First-principles data

Formula, Symmetry, Functional, Remark, Enthalpy of mixing ΔH_mix from the R3c end members ScAlO₃ and InAlO₃ [meV/atom]
rhombohedral Al₂InO₆Sc, #146, DFT (PBE), doubtful: it includes the strain energy of another functional's geometry, 5.474